According to ωB97X-D3(BJ), the reactant complex of the gas-phase protolysis Ir(C2H4)2Cp + HI → Ir(C2H4)2I + CpH (singlet) has an Ir–C distance (bond broken in the reaction) of 2.21 Å, a Mayer bond order of the reaction's scissile Ir–C bond of 1.98, a H–I distance (bond broken in the reaction) of 1.64 Å, a Mayer bond order of the reaction's scissile H–I bond of 0.86, a d(Ir–I) for the bond formed by the reaction of 4.11 Å and a Mayer bond order of the Ir–I bond formed in the reaction of 0.03.
At the ωB97X-D3(BJ) level, gaseous Ir(CO)2(NO) (name: dicarbonyl(nitrosyl)iridium) shows a centre-to-ligand Ir–C distance of 1.921 Å, an Ir–N separation of 1.779 Å, a bond angle ∠(C–Ir–C) of 98 ° and an angle subtended at Ir by C and N of 131 °.